First-principles data

crystal & system & functional & remark & result \\
\hline
a-InGaZnO$_4$ cooled at a rate of 3 × 10¹² K/s & O atom (bonded to 2 Ga and 1 Zn; 2.63 Å from the defect) at interstitial H (charge -1; as a hydroxyl; nearest metals Zn at 2.3 Å, Zn at 2.6 Å, Zn at 2.6 Å, In at 2.7 Å and Zn at 2.9 Å) & LAK on r²SCAN geometries & such values missed their lab check; a learned potential made the glass; metals trap two of the electrons, and in HSE06 such forms are almost never as stable as charge +1; includes a lasting rearrangement of the glass & NQCC C_Q for ¹⁷O 4.69 MHz \\
amorphous multicomponent oxide with In, Ga and Zn cations in a mole ratio of 3:1:2 & O atom (bonded to 3 In and 1 Zn; 2.94 Å from the defect) at an O vacancy holding one H (charge +1; as H on metal; the missing O was bonded to 2 In, 1 Ga and 1 Zn; nearest metals Zn at 2.0 Å, In at 2.1 Å, Ga at 2.3 Å, In at 2.5 Å and Zn at 3.2 Å) & r²SCAN & such values missed their lab check; a learned potential made the glass; the sign means little, as η is near 1 & NQCC C_Q for ¹⁷O 2.02 MHz; quadrupolar asymmetry parameter η$_Q$ 0.93 \\